TiO2 (anatase, 8 f.u.) with O partially replaced by 1 N and 1 F, lowest arrangement found, stress-free, space group Cmm2 by r2SCAN+rVV10 (remark: not checked against measurements) → largest displacement of F from its ideal site 0.06 Å